| crystal | symmetry | system | functional | remark | result |
|---|---|---|---|---|---|
| clean (101) facet of anatase-phase TiO2 | - | ordered monolayer of the carboxylic acid C12H24O2 (R-COOH → RCOO* + H*, R = undecyl, H* on a surface anion), coverage 2.58 molecules nm⁻², 1 per surface cell | rev-vdW-DF2 | not checked against measurements | ΔE_rxn per molecule (vs uncoated surface + gas, negative if favourable) -2.04 eV; area-normalised energy of reaction between the uncoated substrate and the vapour (negative when exothermic) -5.3 eV/nm² |
| amorphous HfO2 with 6.7 OH/nm² | - | full inhibitor layer of pyrrole (bound by pyrrole + OH* → C4H4N* + H2O), inhibitor coverage 3.3 nm⁻² (molecules), 1.19 nm² cell | r2SCAN+rVV10 | one patch of a glass that a learned potential made; the full layer is unfavourable at 200 °C and 100 Pa | HOMO level of the slab relative to vacuum -5.22 eV; vacuum-referenced conduction band minimum (CBM) of the slab -2.30 eV |
| a C dangling bond (backed by three Si) near the interface of Al2O3 on 4H-SiC(0001) | - | 1.0 Å into the 4H-SiC from interface 2, the C face, (000-1), of 4H-SiC against Al2O3, total charge +1, reaction: among the atoms of C-H + H in a bond of the channel, a step that breaks C-Si, C-H and Si-H and forms C-H, C-Si and O-Al | HSE06 | one path at one site in one model; a more direct path may be much lower; this method missed its lab check | forward barrier height 1.05 eV; back-reaction barrier, Eb,rev 0.60 eV |
| neutral N atom interacting with a neutral Au atom in vacuum | - | lowest-energy state found, zero impact parameter, as a function of c.m. collision energy | scalar-relativistic PBE0 | not checked against measurements | apsis of the collision at 1 eV 1.495 Å; apsis of the collision at 3 eV 1.422 Å; apsis of the collision at 10 eV 1.281 Å; apsis of the collision at 30 eV 1.103 Å; apsis of the collision at 100 eV 0.878 Å; apsis of the collision at 300 eV 0.678 Å |
| Si(111) with every atop Si site capped by one H atom | - | ordered monolayer of the alkene C10H20 (Si-H* + R-CH=CH2 → Si-CH2CH2R*, R = octyl), coverage 5.21 molecules nm⁻², 2 per surface cell | optB88-vdW on rev-vdW-DF2 geometries | not checked against measurements | ΔE_rxn per molecule (vs uncoated surface + gas, negative if favourable) -1.71 eV |
| wurtzite gallium nitride | No. 186 | copper-on-gallium substitution, charge +1, spin 3/2, about C3v symmetry, nucleus: Ga with 4 N at 1.93 to 1.98 Å, 3.2 Å from the atom with the most spin, mean of 3 alike | HSE06 | the isotropic part lacks core polarization | Fermi contact term for ⁶⁹Ga -21.1 MHz; b(⁶⁹Ga) (axial hf term, A∥ = a + 2b) 1.18 MHz |
| vacuum-separated ZrO2 (111) slab containing 3 cation layers and constructed from the monoclinic structure (space group P21/c) | - | in-plane lattice constants optimized, areas taken before relaxation, unpassivated | HSE06 on r2SCAN+rVV10 geometries | this method missed its lab check; the k-mesh can miss a band edge | IE from the bulk valence band edge (two-face mean) 7.93 eV |
| a-InGaZnO4 at a low density of 4.75 g/cm³ | - | Ga atom (bonded to 4 O; 2.68 Å from the defect) at an O vacancy (charge +2; the missing O was bonded to 2 In and 1 Ga; nearest metals In at 2.1 Å, In at 2.3 Å, Ga at 2.7 Å, Ga at 3.3 Å and Ga at 3.9 Å) | HSE06 on r2SCAN geometries | such values missed their lab check; a learned potential made the glass | ⁷¹Ga QCC (C_Q) 14.5 MHz |
| β-gallium(III) oxide | - | nickel-on-gallium substitution, 4i Wyckoff site, 6 O neighbours, mean distance 2.00 Å | DD-RSH-CAM | less sure for a partly filled d or f shell; the host's gap may be too wide; this method missed its lab check | (1+/0) CTL above the VBM 1.58 eV; (1+/0) CTL below the CBM 4.16 eV; (0/1-) CTL above the VBM 2.52 eV; (0/1-) CTL below the CBM 3.22 eV |
| clean NiSi(010) surface (indexed in Pnma with b as the shortest axis) | - | Si atom (in H7NSi3; bonded to 2 H and N, and to Si and Ni of the surface) of reacted trisilylamine (split into H7NSi3 (on Ni and Si), H (on Si) and H (on Ni)), coverage = 0.89/nm2 | r2SCAN on r2SCAN+rVV10 geometries | the thin slab distorts; the surface is metastable, as it has a lower form; other products may be lower | net Bader charge of the silicon atom in the ground state 1.69 e; Bader atomic charge q(Si) in the core-hole final state, hole charge counted 0.81 e; Bader electron gain ΔN of the adsorbate in response to core ionization (overestimates the transferred charge) 1.05 |
| alpha-quartz silica | No. 154 | gold interstitial defect, charge +2, spin 1/2, about C2 symmetry, nucleus: O with 2 Si at 1.57 to 1.64 Å, 4.17 Å from the atom with the most spin, mean of 2 alike | r2SCAN on HSE06 geometries | - | CQ(¹⁷O) -5.04 MHz; net spin within the atom's Voronoi cell 0.010 electrons |
| N on O's site near the interface of amorphous Al2O3 on bixbyite In2O3(001) | - | 7.2 Å into the bixbyite In2O3 from interface 1 | HISS | one site in one model; the same calculation in HSE06 missed its lab check | EV-referenced ε(+2/0) of bixbyite In2O3 2.07 eV; EV-referenced ε(0/-1) of bixbyite In2O3 2.54 eV |
| P21/c ZrO2 with 12.5% of the cations replaced by Ce | - | in-plane cell vectors of the polar phase's (001) plane scaled by +2% biaxial strain, own orientation of lowest energy, one special quasi-random Zr28Ce4O64 cell | PBEsol | not checked against measurements | one third of the trace of the static dielectric tensor at fixed strain 22.2; static relative permittivity perpendicular to the film, strain fixed, long and twofold axes in-plane 24.8; average ion-clamped dielectric constant ε∞ 5.55; smallest principal static relative permittivity, strain-clamped 19.4; intermediate principal value of the clamped static dielectric tensor 22.4; ε_max^S (static, largest principal value) 24.8 |
| β-Si3N4(0001) with surface densities of 6.0 NH2/nm² and 6.0 NH/nm² | - | etch step (*N)2(*NH)SiF + CHF3(g) → (*N)2SiF2 + *NH(CHF2) (CHF3 breaking the Si-N back bond (to *NH)), surface unit cell of 1.50 nm² | transition-state theory on HSE06-D3(BJ)//r2SCAN+rVV10 | r2SCAN+rVV10 missed its lab check on barriers | log10 of the gas-surface reaction rate per open site in s⁻¹ at 1 Torr and 25 °C, gas phase as the initial state -76.4; log10 of the gas-surface reaction rate per open site in s⁻¹ at 1 Torr and 250 °C, gas phase as the initial state -43.4; log10 of the gas-surface reaction rate per open site in s⁻¹ at 1 Torr and 600 °C, gas phase as the initial state -25.7; log10(k/s⁻¹) from the adsorbed state at 25 °C -70.2; log10(k/s⁻¹) from the adsorbed state at 250 °C -35.5; log10(k/s⁻¹) from the adsorbed state at 600 °C -17.0 |
| the gas-phase ion-pair formation e⁻ + TaCl4(NEtMe) → TaCl3(NEtMe)⁺ + Cl⁻ + e⁻ | - | - | B2GP-PLYP-D3(BJ)//ωB97X-D3(BJ) | not checked against measurements | thermodynamic threshold energy at 0 K 6.59 eV |
| an O vacancy holding one H in amorphous In-Ga oxide (In:Ga = 1:1) | - | mean over sites, Fermi level at the conduction band minimum, against ½O2 and ½H2 | HSE06 (relaxed in HSE06) | a learned potential made the glass; not checked against measurements | energy required to form the defect in charge state +1 3.28 eV |
| aqueous conversion of [CrO2F2] (tetrahedral, singlet) to [CrO2F2(H2O)2] (octahedral, singlet) | - | stoichiometry completed with H₂O(l) | ωB97M-V/SMD//B3LYP-D4 with no outer waters | not checked against measurements | standard free energy change ΔG° at 25 °C 16.0 kJ mol⁻¹ |
| beta-silicon carbide | - | nickel interstitial defect | DD-RSH-CAM | a lower state may be missing; a further charge may be stable; this method missed its lab check | highest stable charge state 2 e; lowest stable defect charge state 0.00 e |
| the gas-phase ion-pair formation e⁻ + dmap → CH2NMe2⁻ + MeCHO⁺ + e⁻ | - | parent molecule: 1-dimethylamino-2-propoxyl radical | PBE0-D3(BJ)//ωB97X-D3(BJ) | not checked against measurements | thermodynamic threshold energy at 0 K 10.55 eV |
| amorphous SiBCN (hydrogen content 8 at.%, cell composition Si28B24N54C8H10) | - | reaction Si-C + H2 → Si-H + H-C of one molecule with one Si-C bond, at one 1.77 Å bond picked for a low transition state and for a low product, with the attacked Si bonded to 2 N and 1 C, and the leaving C to 1 B and 2 Si at angles of 110° and 117° to the bond | rev-vdW-DF2 on r2SCAN+rVV10 geometries | not checked against measurements; the glass is a bond-switching model; this glass's gap and easiest reactions may be those of defects | reactant complex energy with respect to the isolated molecule and the empty glass -0.14 eV |
| thermal NiSi2 ALD on Si-terminated NiSi2(111) with Ni(iPr2DAD)2 as the nickel source and Si2H6 as the subsequent co-reactant | - | doses: 10 Pa for 2 s then 100 Pa for 10 s, with 5 s purges, iPr-dad: 1,4-diisopropyl-1,4-diazabutadiene | a mean-field microkinetic model on optB88-vdW//rev-vdW-DF2 (worse than guessing on published processes) | this model missed its lab check; growth from the precursor alone may be false; the model has no sink for the precursor's carbon, so any that stays limits growth; no growth of NiSi2, with solid Si3N4 favoured; that may be false, as this functional puts deposition too far uphill; not yet steady | net Ni GPC at 100 °C 0.00 atoms/nm²; net Si GPC at 100 °C 0.00 atoms/nm²; net Ni GPC at 200 °C 0.0064 atoms/nm²; net Si GPC at 200 °C 0.013 atoms/nm² |
| reaction TaI5(g) + 13/4 SiH2I2(g) → TaSi2(s) + 5/4 SiI4(g) + 13/2 HI(g) | - | - | r2SCAN+rVV10//rev-vdW-DF2 | this method missed its lab check, putting depositions too far uphill | reaction energy (electronic) 2.87 eV; ΔG at 200 °C with each gas at 1 bar 0.71 eV; ΔG at 300 °C with each gas at 1 bar 0.32 eV; ΔG at 400 °C with each gas at 1 bar -0.07 eV |
| Co (cobalt) | No. 194 | unsupported (0001) film with a thickness of 2.97 nm, made, 15 monolayers, 300 K, transport along [1-100] | r2SCAN on rescaled PBEsol geometries | not checked against measurements | ballistic conductance normalised to width 38.8 G₀/nm; ballistic Landauer conductance per cross-sectional area G/A 1.00 ×10¹⁵ S/m²; (G_bal/A)/(G_bal/A)_bulk 0.974; electrical conductivity normalized to the bulk value for the same constant relaxation time 1.03; majority-spin fraction of the ballistic conductance 51 % |
| reaction Ru(C2H5)Cp(CO)* → RuCp(CO)* + C2H5* on Ru(0001) | - | - | RPBE//rev-vdW-DF2 | - | ETS − EIS, with the adsorbed reactant as initial state 0.36 eV |
| adsorbate-free Cu(111) | - | surface Cu atom (bonded to H and 9 Cu; level with the adsorbate-free surface's top heavy atom; one of 2 alike) beside the adsorbed product of the step SiH4 → SiH3* + H*, coverage = 1.14/nm2 | r2SCAN on r2SCAN+rVV10 geometries | the product may have lower forms | net Bader charge of the copper atom in the ground state 0.07 e; Bader atomic charge q(Cu) in the core-hole final state, hole charge counted 0.56 e |
| AlH(CH3)2Cl(ads) on IrAl(110) with Al/Ir termination | - | - | rev-vdW-DF2 | a bond is so stretched that an adsorbate may be little more than its pieces | Al-Cl bond length of the adsorbed species 2.28 Å |
| the gas-phase reaction Mo(PhMe)2 → Mo(PhMe) + PhMe | - | - | r2SCAN+rVV10//PBE0-D3(BJ) | not checked against measurements | reaction enthalpy at 298 K 362.8 kJ mol⁻¹ |
| elementary step CH2CH* + O* → CH2C* + OH* on Rh(111) | - | - | harmonic transition-state theory on r2SCAN+rVV10//rev-vdW-DF2 | the same calculation in rev-vdW-DF2 missed its lab check on barriers; the slab's lower magnetic state isn't used | log10 of the forward reaction rate per site in s⁻¹ at unit coverages and 200 °C 1.6; log10 of the forward reaction rate per site in s⁻¹ at unit coverages and 300 °C 3.7; log10 of the forward reaction rate per site in s⁻¹ at unit coverages and 400 °C 5.2; log10 of the reverse rate coefficient in s⁻¹ per surface site at 300 °C, for unit coverages of the reacting species 1.4 |
| anatase-type TiO2 with Ti-site co-doping by 1 In and 1 Sb per 8 formula units | - | relaxed to zero stress, lowest-energy configuration sampled, SG P1, axes as in ideal anatase, a ≤ b | r2SCAN+rVV10 | this method missed its lab check; the cell is polar, so this may be a frozen ferroelectric's response | ω_soft (E ∥ a) 61 cm^-1; ω_soft (E ∥ b) 51 cm^-1; soft-mode frequency (E ∥ c) 346 cm^-1; soft-mode fraction of the ionic dielectric constant along a 0.12; relative contribution of the soft mode to the lattice dielectric constant along b 0.28; soft-mode fraction of the ionic dielectric constant along c 0.18 |
| gaseous (SiH3)2O⁺ | - | doublet, cation of: disiloxane | ωB97X-D3(BJ) | - | shortest distance from the central silicon atom to a ligand hydrogen atom 1.471 Å; longest Si–H distance from the central atom to a ligand 1.559 Å; distance from the silicon centre to a ligand oxygen atom 1.647 Å; smallest H-Si-H angle (at the central atom) 110 degrees; largest H-Si-H angle (at the central atom) 121 degrees; smallest H-Si-O angle (at the central atom) 85 degrees |
| SiO2 on the polar faces of 4H-SiC (model 4) | - | added F atom (bonded to 1 C at 1.39 Å; 0.5 Å into the amorphous SiO2 from the interface at the Si face (0001) of 4H-SiC) at a C dangling bond (backed by three C, a C on a Si site of the top layer) with added F (charge 0; 0.2 Å into the 4H-SiC from the interface at the Si face (0001) of 4H-SiC) in a stack | r2SCAN ΔSCF on HSE06 geometries | atoms' shifts narrowly missed their lab check; one small model of the interface | F 1s core-level binding energy referenced to the VBM of 4H-SiC and calibrated against one experimental peak 684.53 eV |
| reaction Co(acac)* → Co* + acac* on Co/Si-terminated CoSi(100) | - | acac: acetylacetonate | RPBE//rev-vdW-DF2 | this method puts whole depositions too far uphill | ΔE of reaction with adsorbates at infinite separation 0.46 eV |